DFT results

| Formula | Case | Method | Remark | Result |
|---|---|---|---|---|
| anatase TiO2 with 2 Ga for Ti and 1 O vacancy in 16 formula units | lowest arrangement found, stress-free, space group P2/m | DFT (PBEsol) | not checked against measurements | lowest zone-center optical phonon (47-atom cell, no LO-TO splitting) 46 cm-1; highest zone-center optical phonon (47-atom cell, no LO-TO splitting) 940 cm-1 |
| (111)-stacked superlattice of perovskite-structured SrTiO$_3$ and LaAlO$_3$ | m = 3 and n = 1 cation layers, stress σ = 0, P1 | DFT (PBEsol) | not checked against measurements | lowest zone-center optical phonon (40-atom cell, no LO-TO splitting) 36 cm-1; highest zone-center optical phonon (40-atom cell, no LO-TO splitting) 812 cm-1 |
| perovskite SrTiO3 with 2 Ba for Sr in 8 formula units | one quasi-random cell, stress-free, space group Cm | DFT (PBEsol) | not checked against measurements | lowest zone-center optical phonon (40-atom cell, no LO-TO splitting) 46 cm-1; highest zone-center optical phonon (40-atom cell, no LO-TO splitting) 816 cm-1 |
| TiO$_2$ (rutile) | (111)-oriented film under 0% biaxial strain, space group I212121 | DFT (PBEsol) | not checked against measurements; its symmetry isn't settled | lowest zone-center optical phonon (24-atom cell, no LO-TO splitting) 12 cm-1; highest zone-center optical phonon (24-atom cell, no LO-TO splitting) 795 cm-1 |
| anatase TiO$_2$:Ta,N (1 Ta replacing Ti, 1 N replacing O, 16-formula-unit cell) | unstressed, most stable arrangement identified, Pm space group | DFT (PBEsol) | not checked against measurements | lowest zone-center optical phonon (48-atom cell, no LO-TO splitting) 63 cm-1; highest zone-center optical phonon (48-atom cell, no LO-TO splitting) 929 cm-1 |
| TiO$_2$:Mg (rutile, 1 Mg_Ti + 1 V_O in 8 f.u.) | lowest-energy config. found, (110) film, ε$_{biaxial}$ = -2%, SG Cm | DFT (PBEsol) | not checked against measurements; for one orientation of the dopants | lowest zone-center optical phonon (23-atom cell, no LO-TO splitting) 87 cm-1; highest zone-center optical phonon (23-atom cell, no LO-TO splitting) 871 cm-1 |
| perovskite (SrTiO$_3$)_8 containing 2 substitutional Ca at Sr positions | one quasi-random cell, stress-free, space group Pmm2 | DFT (PBEsol) | not checked against measurements | lowest zone-center optical phonon (40-atom cell, no LO-TO splitting) 51 cm-1; highest zone-center optical phonon (40-atom cell, no LO-TO splitting) 815 cm-1 |
| rutile TiO2 with 2 Al for Ti and 1 O vacancy in 16 formula units | lowest arrangement found, stress-free, space group Cm | DFT (PBEsol) | not checked against measurements | lowest zone-center optical phonon (47-atom cell, no LO-TO splitting) 65 cm-1; highest zone-center optical phonon (47-atom cell, no LO-TO splitting) 883 cm-1 |
| anatase cell of 8 TiO$_2$ units in which zinc replaces 2 of the titanium atoms and 2 oxygen atoms are missing | most stable arrangement identified, P21 cell fully relaxed at 0 GPa | DFT (PBEsol) | not checked against measurements; the anatase cell is probably only metastable; the anatase cell is partly reconstructed | lowest zone-center optical phonon (22-atom cell, no LO-TO splitting) 66 cm-1; highest zone-center optical phonon (22-atom cell, no LO-TO splitting) 913 cm-1 |
| perovskite SrTiO3 with 3 Ba for Sr in 4 formula units | lowest arrangement found, (001) film at 0% biaxial strain, space group Pm | DFT (PBEsol) | not checked against measurements; for one orientation of the dopants | lowest zone-center optical phonon (20-atom cell, no LO-TO splitting) 92 cm-1; highest zone-center optical phonon (20-atom cell, no LO-TO splitting) 782 cm-1 |
| rutile TiO2 with 1 Mg for Ti and 2 interstitial H in 16 formula units | lowest arrangement found, stress-free, space group P1 | DFT (PBEsol) | not checked against measurements; the rutile cell can't hold a distortion that may lower it | lowest zone-center optical phonon (50-atom cell, no LO-TO splitting) 32 cm-1; highest zone-center optical phonon (50-atom cell, no LO-TO splitting) 3254 cm-1 |
| anatase TiO$_2$ with 7 Ti replaced by Sn in a supercell of 8 formula units | one special quasirandom structure, stress-free, space group P$\bar{4}$2m | DFT (PBEsol) | not checked against measurements | lowest zone-center optical phonon (24-atom cell, no LO-TO splitting) 51 cm-1; highest zone-center optical phonon (24-atom cell, no LO-TO splitting) 745 cm-1 |